Relaxed structures from a DFT study of an As vacancy near the interface of pseudomorphic In0.5Ga0.5P on GaAs(001)

They can include metastable forms and reference structures, such as a clean host or a free molecule. Learned potentials proposed many of the starting structures, and made any amorphous part.

A periodic cell (As47Ga76In20P48, charge +2, net moment 1 μB), relaxed in HSE06:
191
Lattice="11.3359 0 0 0 11.3359 0 0 0 33.8213" pbc="T T T"
Ga 5.668 0.002 0.626
Ga 2.834 2.835 0.591
Ga 8.499 2.834 0.591
Ga 0 5.67 0.624
Ga 5.671 5.67 0.624
Ga 2.835 8.506 0.59
Ga 8.502 8.503 0.593
Ga -0.001 11.334 0.624
As 1.407 1.436 2.034
As 7.075 1.438 2.039
As 4.265 4.231 2.034
As 9.925 4.232 2.034
As 1.407 7.111 2.034
As 7.075 7.108 2.039
As 4.262 9.9 2.039
As 9.928 9.899 2.039
Ga 2.836 0.004 3.416
Ga 11.327 2.827 3.448
Ga 2.843 5.678 3.405
Ga 8.504 5.672 3.417
Ga 8.498 11.333 3.42
Ga 5.666 2.833 3.458
Ga 5.672 8.508 3.461
Ga 11.334 8.501 3.459
As 1.422 4.26 4.841
As 4.248 1.409 4.873
As 9.912 1.409 4.871
As 7.091 4.26 4.868
As 4.248 7.08 4.87
As 9.912 7.08 4.873
As 1.422 9.929 4.869
As 7.09 9.928 4.876
Ga 2.822 2.848 6.241
Ga 0.012 5.657 6.245
Ga 5.669 0.001 6.283
Ga 8.486 2.82 6.269
Ga 5.684 5.686 6.27
Ga 2.85 8.52 6.267
Ga 8.502 8.504 6.28
Ga 11.32 11.323 6.273
As 1.451 1.409 7.699
As 7.08 1.418 7.718
As 4.265 4.217 7.697
As 9.907 4.286 7.698
As 1.382 7.102 7.696
As 7.088 7.09 7.717
As 4.253 9.923 7.717
As 9.918 9.915 7.718
Ga 11.117 2.617 8.932
Ga 3.059 5.895 8.923
Ga 5.687 2.835 9.146
Ga 8.482 5.67 9.146
Ga 5.686 8.521 9.122
Ga 11.335 8.522 9.146
Ga 2.834 11.317 9.146
Ga 8.484 11.32 9.123
As 4.24 1.43 10.543
As 9.931 7.076 10.543
As 9.895 1.395 10.601
As 7.084 4.25 10.563
As 4.277 7.113 10.6
As 1.416 9.918 10.563
As 7.085 9.918 10.569
Ga 5.665 0.003 11.998
Ga 8.477 2.841 11.998
Ga 5.691 5.661 11.993
Ga 2.826 8.526 11.997
Ga 8.504 8.499 12.002
Ga 0.006 11.312 11.993
Ga 2.924 2.742 12.112
Ga 11.249 5.753 12.101
As 1.392 1.403 13.419
As 7.087 1.406 13.408
As 9.908 4.23 13.417
As 4.249 4.29 13.417
As 1.452 7.079 13.416
As 7.092 7.079 13.409
As 4.247 9.93 13.409
As 9.911 9.925 13.408
Ga 0 2.835 14.847
Ga 5.672 2.824 14.825
Ga 5.669 8.504 14.82
Ga 11.325 8.506 14.824
Ga 2.832 5.668 14.893
Ga 8.494 5.678 14.87
Ga 2.844 11.328 14.871
Ga 8.499 11.334 14.864
As 4.26 1.44 16.247
As 9.924 1.433 16.25
As 7.073 4.229 16.246
As 9.931 7.105 16.247
As 1.405 9.895 16.246
As 7.073 9.897 16.246
As 1.405 4.229 16.26
As 4.266 7.112 16.25
Ga 2.836 2.831 17.702
Ga 8.5 2.831 17.697
Ga 5.668 5.67 17.664
Ga 11.333 5.67 17.668
Ga 2.836 8.502 17.697
Ga 8.5 8.503 17.694
Ga 5.668 11.334 17.661
Ga 11.332 11.334 17.663
P 1.47 1.334 18.974
P 7.136 1.336 18.974
P 4.198 4.331 18.975
P 9.862 4.331 18.975
P 1.47 7.006 18.975
P 7.139 7.005 18.974
P 4.197 10.001 18.974
P 9.864 9.998 18.974
Ga 2.834 0 20.418
Ga 8.501 0 20.416
In -0.001 2.834 20.398
In 5.668 2.834 20.4
Ga 2.834 5.669 20.417
Ga 8.501 5.669 20.418
In -0.001 8.503 20.4
In 5.668 8.502 20.398
P 4.125 1.43 21.808
P 9.792 1.429 21.807
P 1.542 4.239 21.807
P 7.21 4.239 21.809
P 4.125 7.098 21.807
P 9.793 7.098 21.808
P 1.542 9.907 21.808
P 7.21 9.907 21.808
In -0.001 0.001 23.22
In 5.668 0 23.22
Ga 2.833 2.835 23.24
Ga 8.502 2.834 23.24
In 0 5.668 23.22
In 5.667 5.669 23.22
Ga 2.834 8.502 23.24
Ga 8.502 8.502 23.24
P 1.529 1.418 24.638
P 7.197 1.418 24.638
P 4.138 4.251 24.637
P 9.806 4.25 24.638
P 1.53 7.086 24.637
P 7.197 7.086 24.638
P 4.138 9.919 24.638
P 9.806 9.919 24.638
Ga 2.834 0.001 26.049
Ga 8.502 0.001 26.049
Ga 2.834 5.669 26.049
Ga 8.502 5.669 26.049
In 0 2.834 26.062
In 5.668 2.835 26.062
In 0 8.502 26.062
In 5.668 8.502 26.062
P 4.138 1.407 27.468
P 9.806 1.406 27.468
P 1.53 4.263 27.468
P 7.197 4.263 27.468
P 4.138 7.074 27.468
P 9.806 7.074 27.468
P 1.53 9.931 27.468
P 7.198 9.931 27.468
In 0 0.001 28.905
In 5.668 0.001 28.905
Ga 2.834 2.835 28.858
Ga 8.502 2.835 28.858
In 0 5.669 28.905
In 5.668 5.669 28.905
Ga 2.834 8.503 28.858
Ga 8.502 8.503 28.858
P 1.543 1.442 30.298
P 7.211 1.442 30.298
P 4.124 4.228 30.298
P 9.793 4.228 30.298
P 1.543 7.109 30.298
P 7.211 7.11 30.298
P 4.125 9.896 30.298
P 9.792 9.896 30.298
Ga 2.834 0.002 31.681
Ga 8.502 0.001 31.683
In -0.001 2.835 31.725
In 5.667 2.835 31.724
Ga 2.835 5.67 31.683
Ga 8.502 5.669 31.681
In 0 8.502 31.723
In 5.668 8.504 31.724
P 4.192 1.332 33.132
P 9.859 1.332 33.133
P 1.476 4.338 33.133
P 7.144 4.338 33.13
P 4.192 7.001 33.133
P 9.86 7.001 33.132
P 1.476 10.006 33.13
P 7.144 10.006 33.133

A periodic cell (As47Ga76In20P48, charge +1), relaxed in HSE06:
191
Lattice="11.3359 0 0 0 11.3359 0 0 0 33.8213" pbc="T T T"
Ga 11.333 0.022 0.648
Ga 2.834 2.856 0.619
Ga 8.495 2.858 0.619
Ga 5.666 5.69 0.647
Ga 2.83 8.527 0.618
Ga 8.503 8.527 0.62
Ga 5.666 0.027 0.654
Ga 11.332 5.701 0.656
As 1.403 1.462 2.057
As 7.069 1.468 2.069
As 4.262 4.257 2.062
As 9.924 4.258 2.057
As 7.072 7.13 2.056
As 1.397 7.15 2.072
As 4.254 9.928 2.06
As 9.926 9.929 2.065
Ga 2.825 5.697 3.439
Ga 8.504 5.702 3.447
Ga 2.832 0.034 3.454
Ga 8.505 0.036 3.458
Ga 5.666 2.868 3.507
Ga 11.33 2.859 3.486
Ga 5.67 8.535 3.481
Ga 0.001 8.56 3.518
As 4.231 1.445 4.91
As 9.919 1.447 4.91
As 1.419 4.283 4.885
As 7.111 4.285 4.908
As 4.235 7.112 4.878
As 9.914 7.111 4.897
As 1.404 10.018 4.939
As 7.086 9.961 4.89
Ga 5.665 0.034 6.304
Ga 2.78 2.839 6.321
Ga 8.529 2.863 6.341
Ga 5.68 5.718 6.275
Ga 11.31 5.661 6.294
Ga 8.506 8.548 6.298
Ga 2.843 8.564 6.278
Ga 0.007 0.125 6.406
As 7.086 1.442 7.732
As 4.276 4.233 7.699
As 1.374 7.136 7.688
As 7.064 7.138 7.707
As 4.231 9.97 7.73
As 9.928 9.953 7.734
As 9.946 4.281 7.786
As 1.36 1.615 7.906
Ga 3.086 5.949 8.874
Ga 2.777 0.036 9.13
Ga 8.532 0.05 9.142
Ga 8.482 5.72 9.1
Ga 5.683 8.57 9.125
Ga 5.707 2.866 9.165
Ga 11.309 8.523 9.165
Ga 0.067 3.201 9.512
As 4.272 1.398 10.528
As 9.946 7.031 10.544
As 9.951 1.47 10.572
As 7.132 4.251 10.56
As 4.29 7.124 10.586
As 1.418 9.914 10.561
As 7.131 9.923 10.556
Ga 0.055 5.286 11.616
Ga 8.488 2.782 12.017
Ga 5.705 5.638 11.951
Ga 2.776 8.457 11.997
Ga 8.526 8.456 11.978
Ga 5.673 11.28 11.992
Ga 11.307 11.313 11.951
Ga 3.036 2.587 12.213
As 1.353 6.874 13.215
As 9.937 4.227 13.344
As 1.376 1.352 13.428
As 7.07 1.361 13.408
As 4.263 4.273 13.404
As 7.089 7.056 13.387
As 4.225 9.876 13.386
As 9.917 9.892 13.384
Ga 0.001 8.377 14.694
Ga 5.674 2.788 14.816
Ga 11.308 2.83 14.806
Ga 8.523 5.642 14.802
Ga 2.781 5.658 14.81
Ga 5.66 8.469 14.795
Ga 8.5 11.291 14.841
Ga 2.838 11.271 14.861
As 4.25 1.403 16.232
As 9.924 1.401 16.223
As 1.402 4.2 16.227
As 7.088 4.206 16.208
As 4.242 7.067 16.205
As 9.933 7.068 16.209
As 1.382 9.803 16.177
As 7.066 9.862 16.226
Ga 5.661 5.635 17.615
Ga 11.331 5.637 17.633
Ga 5.665 11.303 17.638
Ga 11.331 11.276 17.605
Ga 2.824 2.802 17.67
Ga 8.499 2.8 17.665
Ga 2.827 8.464 17.657
Ga 8.501 8.467 17.656
P 1.46 1.288 18.937
P 4.194 4.302 18.948
P 7.131 6.972 18.942
P 4.187 9.967 18.948
P 9.86 9.965 18.948
P 7.132 1.31 18.955
P 9.859 4.303 18.952
P 1.464 6.975 18.954
In 5.664 2.81 20.376
In 11.332 2.798 20.363
Ga 2.831 5.642 20.39
Ga 8.494 5.642 20.39
In 5.665 8.474 20.367
In 11.332 8.476 20.375
Ga 2.828 11.307 20.389
Ga 8.5 11.31 20.39
P 4.117 1.407 21.789
P 9.787 1.408 21.791
P 1.535 4.211 21.784
P 7.203 4.218 21.793
P 4.12 7.077 21.79
P 9.784 7.076 21.79
P 1.535 9.885 21.793
P 7.203 9.884 21.788
Ga 2.829 2.817 23.223
Ga 8.498 2.818 23.224
In 11.332 5.648 23.198
In 5.664 5.653 23.205
Ga 2.83 8.486 23.224
Ga 8.497 8.486 23.224
In 5.664 11.319 23.201
In 11.332 11.32 23.205
P 1.523 1.407 24.629
P 7.19 1.406 24.627
P 4.131 4.239 24.628
P 9.8 4.239 24.628
P 1.522 7.072 24.625
P 7.191 7.075 24.629
P 4.132 9.908 24.628
P 9.799 9.907 24.629
Ga 2.829 5.662 26.043
Ga 8.498 5.662 26.044
Ga 2.83 11.33 26.044
Ga 8.498 11.33 26.044
In 5.664 2.828 26.056
In 11.333 2.829 26.057
In 5.664 8.497 26.057
In 11.333 8.495 26.055
P 4.131 1.405 27.468
P 9.8 1.405 27.467
P 1.523 4.261 27.467
P 7.191 4.261 27.467
P 4.131 7.073 27.466
P 9.8 7.073 27.467
P 1.523 9.929 27.468
P 7.191 9.93 27.467
In 5.665 0.005 28.91
In 11.333 0.006 28.911
Ga 2.83 2.839 28.864
Ga 8.499 2.839 28.864
In 5.665 5.673 28.911
In 11.333 5.672 28.91
Ga 2.831 8.506 28.863
Ga 8.498 8.507 28.863
P 1.536 1.453 30.308
P 7.205 1.45 30.305
P 4.118 4.237 30.306
P 9.788 4.237 30.307
P 1.537 7.118 30.305
P 7.204 7.12 30.306
P 4.12 9.904 30.306
P 9.787 9.905 30.305
Ga 2.832 0.015 31.698
Ga 8.499 0.015 31.699
In 5.666 2.849 31.738
In 11.334 2.852 31.746
Ga 2.831 5.683 31.699
Ga 8.499 5.683 31.698
In 5.666 8.518 31.743
In 11.334 8.517 31.738
P 4.189 1.351 33.147
P 9.854 1.351 33.149
P 7.138 4.355 33.145
P 4.186 7.019 33.148
P 9.855 7.021 33.147
P 1.47 10.023 33.145
P 1.472 4.361 33.155
P 7.14 10.025 33.151

A periodic cell (As47Ga76In20P48, net moment 1 μB), relaxed in HSE06:
191
Lattice="11.3359 0 0 0 11.3359 0 0 0 33.8213" pbc="T T T"
Ga 2.829 2.859 0.632
Ga 8.493 2.86 0.632
Ga 2.824 8.528 0.633
Ga 8.497 8.527 0.633
Ga 5.66 0.026 0.668
Ga 11.329 0.026 0.66
Ga 5.659 5.691 0.66
Ga 11.326 5.703 0.671
As 1.397 1.466 2.066
As 7.062 1.47 2.076
As 4.254 4.259 2.071
As 9.917 4.26 2.07
As 7.065 7.131 2.065
As 1.391 7.15 2.081
As 4.246 9.93 2.072
As 9.922 9.931 2.069
Ga 2.82 0.034 3.476
Ga 8.498 0.035 3.469
Ga 5.658 2.869 3.522
Ga 11.332 2.87 3.505
Ga 2.817 5.695 3.463
Ga 8.487 5.697 3.471
Ga 5.657 8.529 3.5
Ga 11.331 8.564 3.533
As 4.22 1.451 4.921
As 9.913 1.45 4.91
As 1.415 4.286 4.911
As 7.079 4.293 4.93
As 4.226 7.109 4.896
As 9.908 7.11 4.901
As 7.076 9.961 4.895
As 1.403 10.008 4.956
Ga 5.653 0.033 6.315
Ga 8.514 2.865 6.337
Ga 5.623 5.699 6.337
Ga 11.326 5.701 6.325
Ga 2.822 8.531 6.321
Ga 8.495 8.541 6.304
Ga 0.002 0.125 6.408
Ga 2.81 2.867 6.365
As 7.077 1.444 7.732
As 1.416 7.097 7.741
As 7.052 7.134 7.71
As 4.225 9.964 7.734
As 9.915 9.958 7.727
As 4.196 4.298 7.789
As 9.933 4.288 7.765
As 1.359 1.611 7.903
Ga 2.771 0.029 9.137
Ga 8.507 0.033 9.144
Ga 5.678 2.89 9.13
Ga 8.477 5.718 9.101
Ga 5.651 8.538 9.136
Ga 11.316 8.511 9.119
Ga 2.716 5.649 9.288
Ga 0.018 3.168 9.487
As 4.287 1.394 10.517
As 9.97 7.026 10.523
As 4.262 7.099 10.549
As 7.124 9.899 10.547
As 9.925 1.442 10.567
As 7.119 4.25 10.554
As 1.418 9.893 10.556
Ga 0.158 5.256 11.474
Ga 5.697 5.678 11.924
Ga 11.318 11.307 11.931
Ga 8.502 2.802 12.006
Ga 2.818 8.445 11.983
Ga 8.548 8.447 11.962
Ga 5.691 11.281 11.982
Ga 3.064 2.603 12.193
As 1.365 6.875 13.19
As 9.992 4.256 13.287
As 1.389 1.365 13.402
As 7.085 1.371 13.398
As 4.287 4.285 13.399
As 7.108 7.056 13.379
As 4.238 9.888 13.382
As 9.932 9.891 13.377
Ga 0.022 8.372 14.672
Ga 5.689 2.796 14.802
Ga 11.315 2.844 14.771
Ga 8.559 5.637 14.765
Ga 2.788 5.667 14.786
Ga 5.676 8.475 14.777
Ga 2.848 11.285 14.84
Ga 8.514 11.296 14.824
As 4.261 1.413 16.224
As 9.94 1.41 16.205
As 1.412 4.205 16.212
As 7.112 4.214 16.191
As 4.256 7.072 16.192
As 9.948 7.072 16.196
As 1.395 9.811 16.163
As 7.078 9.868 16.217
Ga 8.512 2.805 17.646
Ga 0.007 5.641 17.616
Ga 5.678 5.64 17.594
Ga 2.84 8.471 17.637
Ga 8.515 8.47 17.638
Ga 0.008 11.282 17.586
Ga 5.676 11.309 17.623
Ga 2.833 2.811 17.654
P 1.471 1.294 18.928
P 7.144 1.316 18.945
P 4.207 4.31 18.938
P 9.87 4.308 18.944
P 1.476 6.981 18.943
P 7.143 6.978 18.933
P 4.197 9.973 18.94
P 9.871 9.972 18.937
In 0.006 2.802 20.351
In 5.673 2.815 20.361
Ga 2.843 5.649 20.377
Ga 8.505 5.646 20.377
In 0.007 8.481 20.36
In 5.675 8.478 20.354
Ga 2.837 11.313 20.377
Ga 8.51 11.314 20.377
P 4.125 1.413 21.782
P 9.795 1.413 21.785
P 1.545 4.217 21.776
P 7.211 4.223 21.787
P 4.129 7.083 21.785
P 9.794 7.082 21.783
P 1.543 9.89 21.786
P 7.211 9.889 21.781
Ga 2.836 2.822 23.215
Ga 8.505 2.822 23.217
In 0.004 5.652 23.189
In 5.671 5.657 23.197
Ga 2.837 8.49 23.217
Ga 8.504 8.49 23.216
In 0.003 11.324 23.197
In 5.671 11.323 23.192
P 1.528 1.411 24.625
P 7.195 1.41 24.624
P 4.136 4.244 24.625
P 9.806 4.244 24.624
P 1.527 7.077 24.622
P 7.196 7.08 24.625
P 4.138 9.913 24.625
P 9.804 9.912 24.625
Ga 2.833 5.665 26.041
Ga 8.502 5.666 26.041
Ga 2.834 11.334 26.042
Ga 8.501 11.334 26.041
In 0.001 2.832 26.054
In 5.668 2.831 26.054
In 0.001 8.498 26.053
In 5.668 8.5 26.055
P 4.134 1.409 27.467
P 9.803 1.409 27.466
P 1.525 4.266 27.466
P 7.194 4.266 27.466
P 4.134 7.077 27.466
P 9.803 7.077 27.467
P 1.525 9.934 27.466
P 7.193 9.934 27.466
In 5.666 0.007 28.914
In 11.334 0.008 28.915
Ga 2.831 2.842 28.867
Ga 8.5 2.842 28.867
In 5.665 5.675 28.914
In 11.334 5.675 28.914
Ga 2.832 8.509 28.866
Ga 8.499 8.51 28.867
P 1.535 1.456 30.31
P 7.204 1.454 30.306
P 4.118 4.24 30.309
P 9.787 4.239 30.308
P 1.536 7.122 30.307
P 7.203 7.123 30.308
P 4.119 9.907 30.308
P 9.786 9.908 30.307
Ga 2.829 0.017 31.706
Ga 8.496 0.017 31.707
In 5.664 2.85 31.748
Ga 2.828 5.686 31.708
Ga 8.497 5.685 31.706
In 11.332 8.519 31.748
In 11.332 2.855 31.755
In 5.664 8.52 31.752
P 4.185 1.352 33.152
P 9.85 1.354 33.152
P 1.467 4.365 33.16
P 7.136 4.358 33.15
P 4.182 7.021 33.153
P 9.851 7.023 33.151
P 1.468 10.027 33.15
P 7.136 10.028 33.156

A periodic cell (As47Ga76In20P48, charge -1), relaxed in HSE06:
191
Lattice="11.3359 0 0 0 11.3359 0 0 0 33.8213" pbc="T T T"
Ga 0.003 0.002 0.683
Ga 5.666 0.001 0.687
Ga 2.834 2.823 0.657
Ga 8.5 2.837 0.651
Ga 0 5.681 0.688
Ga 5.67 5.666 0.682
Ga 2.831 8.502 0.652
Ga 8.504 8.502 0.656
As 1.416 1.417 2.101
As 7.069 1.445 2.09
As 4.256 4.233 2.083
As 9.937 4.229 2.082
As 1.398 7.127 2.101
As 7.08 7.099 2.09
As 4.256 9.897 2.089
As 9.935 9.902 2.09
Ga 8.509 0.009 3.488
Ga 0.016 2.839 3.53
Ga 5.653 2.837 3.539
Ga 2.819 5.665 3.491
Ga 8.519 5.666 3.499
Ga 5.661 8.495 3.527
Ga 2.828 11.302 3.534
Ga 0.007 8.538 3.572
As 4.22 1.417 4.942
As 9.938 1.411 4.922
As 1.422 4.259 4.941
As 7.091 4.259 4.923
As 4.224 7.078 4.922
As 9.942 7.072 4.942
As 7.09 9.927 4.906
As 1.422 9.928 5.038
Ga 8.522 2.829 6.331
Ga 5.651 5.674 6.333
Ga 8.518 8.516 6.325
Ga 5.653 11.324 6.329
Ga 2.809 2.832 6.403
Ga 0.026 5.672 6.406
Ga 0.027 0.104 6.457
Ga 2.808 8.4 6.453
As 7.127 1.374 7.711
As 7.043 7.132 7.711
As 4.283 4.233 7.762
As 9.892 4.268 7.765
As 4.209 9.942 7.754
As 9.963 9.894 7.753
As 1.329 1.632 7.958
As 1.505 6.876 7.956
Ga 5.727 2.796 9.106
Ga 8.445 5.707 9.107
Ga 2.791 0.06 9.158
Ga 0.043 8.443 9.158
Ga 5.641 8.528 9.151
Ga 8.53 11.311 9.151
Ga 11.248 3.232 9.581
Ga 2.925 5.273 9.575
As 4.265 1.454 10.529
As 9.907 7.052 10.531
As 9.887 1.422 10.576
As 7.085 4.25 10.557
As 4.285 7.084 10.575
As 1.416 9.918 10.564
As 7.085 9.918 10.556
Ga 2.917 3.288 11.544
Ga 11.251 5.22 11.549
Ga 0.04 0.068 11.964
Ga 8.447 2.788 11.997
Ga 5.724 5.715 11.992
Ga 2.793 8.435 11.966
Ga 8.538 8.512 11.97
Ga 5.631 11.327 11.965
As 1.522 1.629 13.16
As 1.322 6.859 13.163
As 7.05 1.367 13.404
As 9.882 4.227 13.36
As 4.277 4.293 13.358
As 7.13 7.12 13.404
As 4.202 9.909 13.359
As 9.959 9.944 13.361
Ga 0.024 8.401 14.648
Ga 2.809 0.102 14.686
Ga 0.029 2.823 14.695
Ga 2.801 5.678 14.736
Ga 5.647 2.826 14.76
Ga 8.521 5.677 14.805
Ga 5.651 8.52 14.767
Ga 8.518 11.317 14.81
As 1.407 9.898 16.081
As 4.239 1.441 16.194
As 9.954 1.442 16.174
As 1.403 4.229 16.177
As 7.072 4.229 16.187
As 4.237 7.101 16.173
As 9.953 7.106 16.195
As 7.072 9.897 16.209
Ga 0.003 11.302 17.549
Ga 5.66 0.007 17.592
Ga 2.817 2.839 17.621
Ga 8.514 2.835 17.61
Ga 0.014 5.663 17.591
Ga 5.654 5.667 17.58
Ga 2.829 8.535 17.579
Ga 8.507 8.495 17.624
P 1.463 1.314 18.91
P 7.143 1.342 18.921
P 4.19 4.332 18.927
P 9.869 4.332 18.927
P 1.478 7.023 18.911
P 7.135 6.997 18.921
P 4.191 10.002 18.922
P 9.869 9.997 18.922
In 0 2.82 20.329
In 5.668 2.837 20.335
In 0.002 8.5 20.337
In 5.665 8.501 20.331
Ga 2.829 0 20.357
Ga 8.503 0 20.354
Ga 2.833 5.681 20.352
Ga 8.5 5.664 20.358
P 4.125 1.431 21.77
P 9.792 1.429 21.774
P 1.54 4.237 21.761
P 7.208 4.237 21.776
P 4.127 7.101 21.775
P 9.792 7.098 21.771
P 1.54 9.905 21.775
P 7.208 9.905 21.767
In 5.667 0 23.178
In 11.335 -0.001 23.183
Ga 2.833 2.837 23.198
Ga 8.501 2.833 23.205
In -0.001 5.664 23.176
In 5.667 5.669 23.183
Ga 2.833 8.503 23.205
Ga 8.501 8.502 23.201
P 1.529 1.419 24.617
P 7.195 1.416 24.619
P 4.137 4.251 24.618
P 9.806 4.251 24.619
P 1.527 7.083 24.617
P 7.197 7.086 24.619
P 4.138 9.92 24.619
P 9.805 9.918 24.619
Ga 2.833 0.002 26.036
Ga 8.501 0 26.037
In 0 2.834 26.049
In 5.666 2.834 26.049
Ga 2.832 5.668 26.036
Ga 8.502 5.668 26.037
In -0.001 8.501 26.048
In 5.667 8.502 26.049
P 4.137 1.407 27.467
P 9.806 1.406 27.466
P 1.528 4.262 27.466
P 7.196 4.262 27.466
P 4.137 7.074 27.466
P 9.806 7.074 27.467
P 1.528 9.93 27.466
P 7.196 9.93 27.466
In -0.001 0.002 28.918
In 5.668 0 28.917
Ga 2.833 2.835 28.871
Ga 8.502 2.834 28.87
In 0 5.668 28.918
In 5.667 5.669 28.917
Ga 2.833 8.501 28.871
Ga 8.501 8.503 28.87
P 1.54 1.444 30.316
P 7.21 1.441 30.313
P 4.125 4.227 30.314
P 9.793 4.227 30.313
P 1.543 7.108 30.315
P 7.209 7.111 30.313
P 4.126 9.894 30.313
P 9.793 9.895 30.313
Ga 2.834 0 31.717
Ga 8.502 0 31.72
Ga 2.834 5.666 31.723
Ga 8.501 5.67 31.717
In -0.001 2.839 31.767
In 5.668 2.833 31.761
In 0 8.503 31.761
In 5.668 8.504 31.764
P 4.193 1.329 33.162
P 9.859 1.332 33.166
P 1.476 4.338 33.175
P 7.144 4.338 33.161
P 4.192 7 33.166
P 9.858 7.002 33.163
P 1.476 10.006 33.162
P 7.144 10.006 33.169

A periodic cell (As47Ga76In20P48, charge -1), relaxed in HSE06:
191
Lattice="11.3359 0 0 0 11.3359 0 0 0 33.8213" pbc="T T T"
Ga 2.806 2.866 0.63
Ga 8.473 2.865 0.64
Ga 2.806 8.534 0.64
Ga 8.477 8.529 0.634
Ga 5.64 0.03 0.672
Ga 11.311 0.031 0.664
Ga 5.639 5.695 0.665
Ga 11.301 5.705 0.678
As 1.374 1.477 2.063
As 7.037 1.476 2.077
As 4.227 4.264 2.065
As 9.888 4.268 2.078
As 1.372 7.15 2.078
As 7.043 7.136 2.064
As 4.225 9.939 2.077
As 9.902 9.932 2.065
Ga 8.476 0.037 3.469
Ga 2.797 0.051 3.485
Ga 5.623 2.874 3.526
Ga 11.309 2.878 3.514
Ga 2.794 5.697 3.475
Ga 8.448 5.699 3.493
Ga 5.635 8.531 3.508
Ga 11.309 8.56 3.533
As 4.187 1.472 4.937
As 9.884 1.454 4.902
As 1.395 4.289 4.92
As 7.014 4.303 4.941
As 4.206 7.111 4.901
As 9.888 7.107 4.902
As 1.38 10.01 4.939
As 7.052 9.967 4.894
Ga 5.627 0.045 6.319
Ga 8.469 2.874 6.32
Ga 11.306 5.702 6.345
Ga 2.799 8.543 6.314
Ga 8.47 8.537 6.303
Ga 11.318 0.122 6.396
Ga 2.783 2.888 6.412
Ga 5.551 5.689 6.394
As 7.04 1.46 7.734
As 9.901 4.255 7.739
As 1.413 7.119 7.729
As 7.038 7.126 7.709
As 4.215 9.964 7.732
As 9.881 9.97 7.709
As 1.321 1.584 7.897
As 4.09 4.35 7.894
Ga 2.752 0.024 9.139
Ga 8.463 0.019 9.14
Ga 5.644 2.919 9.14
Ga 8.484 5.71 9.092
Ga 5.655 8.545 9.137
Ga 11.293 8.524 9.09
Ga 11.275 3.086 9.496
Ga 2.589 5.746 9.479
As 4.291 1.379 10.519
As 10.036 6.973 10.494
As 9.864 1.387 10.571
As 7.126 4.249 10.555
As 4.288 7.147 10.568
As 1.417 9.877 10.554
As 7.139 9.866 10.555
Ga 0.504 5.194 11.012
Ga 5.711 5.689 11.916
Ga 11.314 11.292 11.918
Ga 8.549 2.843 12.03
Ga 8.603 8.399 11.952
Ga 2.827 8.455 12.026
Ga 5.721 11.281 11.983
Ga 3.09 2.572 12.225
As 10.112 4.335 13.176
As 1.354 6.872 13.174
As 1.379 1.36 13.404
As 7.106 1.392 13.392
As 4.291 4.296 13.397
As 7.137 7.041 13.382
As 4.26 9.91 13.393
As 9.948 9.875 13.383
Ga 11.294 2.884 14.728
Ga 8.628 5.596 14.713
Ga 0.064 8.366 14.668
Ga 5.702 2.808 14.796
Ga 2.783 5.702 14.771
Ga 5.699 8.475 14.765
Ga 2.855 11.296 14.841
Ga 8.527 11.301 14.809
As 4.27 1.428 16.223
As 9.956 1.421 16.189
As 1.42 4.21 16.196
As 7.138 4.225 16.175
As 4.276 7.077 16.189
As 9.96 7.072 16.183
As 1.406 9.824 16.172
As 7.092 9.875 16.212
Ga 2.837 2.827 17.642
Ga 8.522 2.807 17.628
Ga 0.018 5.646 17.598
Ga 5.7 5.646 17.579
Ga 2.856 8.478 17.627
Ga 8.531 8.47 17.62
Ga 0.018 11.297 17.577
Ga 5.684 11.316 17.611
P 1.479 1.308 18.927
P 7.153 1.321 18.939
P 4.218 4.321 18.931
P 9.879 4.313 18.936
P 1.487 6.986 18.936
P 7.157 6.985 18.93
P 4.207 9.982 18.939
P 9.879 9.98 18.93
In 0.011 2.811 20.342
In 5.679 2.821 20.347
In 0.014 8.486 20.344
In 5.683 8.483 20.343
Ga 2.852 5.657 20.366
Ga 8.514 5.651 20.366
Ga 2.843 11.322 20.369
Ga 8.516 11.318 20.366
P 4.13 1.423 21.779
P 9.799 1.42 21.781
P 1.549 4.225 21.773
P 7.215 4.229 21.781
P 4.134 7.092 21.782
P 9.8 7.09 21.778
P 1.546 9.897 21.781
P 7.216 9.895 21.778
Ga 2.837 2.829 23.208
Ga 8.505 2.828 23.209
In 0.006 5.658 23.181
In 5.673 5.661 23.188
Ga 2.839 8.497 23.209
Ga 8.507 8.495 23.208
In 0.004 11.328 23.188
In 5.673 11.328 23.184
P 1.527 1.418 24.621
P 7.194 1.417 24.621
P 4.136 4.252 24.622
P 9.805 4.252 24.62
P 1.527 7.084 24.619
P 7.196 7.086 24.621
P 4.136 9.921 24.622
P 9.804 9.919 24.622
Ga 2.83 0.005 26.037
Ga 8.498 0.003 26.037
In 5.664 2.836 26.049
In 11.332 2.836 26.049
Ga 2.829 5.672 26.036
Ga 8.498 5.671 26.037
In 5.665 8.504 26.049
In 11.333 8.503 26.049
P 4.127 1.417 27.465
P 9.796 1.416 27.463
P 1.519 4.272 27.463
P 7.186 4.272 27.463
P 4.128 7.083 27.463
P 9.796 7.084 27.464
P 1.518 9.941 27.463
P 7.187 9.94 27.463
In 5.656 0.011 28.912
In 11.324 0.012 28.913
Ga 2.821 2.848 28.867
Ga 8.49 2.846 28.864
In 5.655 5.679 28.913
In 11.324 5.679 28.912
Ga 2.822 8.515 28.864
Ga 8.49 8.515 28.865
P 1.522 1.462 30.307
P 7.192 1.46 30.304
P 4.105 4.247 30.308
P 9.775 4.245 30.305
P 1.524 7.13 30.303
P 7.191 7.129 30.305
P 4.108 9.913 30.305
P 9.774 9.914 30.306
Ga 2.815 0.021 31.707
Ga 8.481 0.022 31.709
Ga 2.811 5.692 31.71
Ga 8.481 5.689 31.706
In 5.649 2.854 31.751
In 11.315 2.858 31.755
In 5.649 8.524 31.753
In 11.317 8.523 31.751
P 4.167 1.357 33.15
P 7.119 4.364 33.149
P 9.834 7.026 33.148
P 1.451 10.033 33.149
P 9.832 1.359 33.152
P 1.445 4.372 33.155
P 4.165 7.029 33.152
P 7.118 10.033 33.153
